DFT results

LiAg in P63/mmc by GGA-PBE → density of states within about 0.2 eV of the Fermi energy 0.318 states/eV per atom, mean magnitude of the group velocity on the Fermi surface 10.29 10⁵ m/s
ZrTi7N4 in Amm2, (010) slab, 10.5 Å thick layer by revPBE → electron work function 2.8 eV